* Ag$_2$Cu (P4/nmm, #129): HSE06 D(E) averaged from about 0.2 eV below to about 0.2 eV above E$_F$ 0.237 states/eV per atom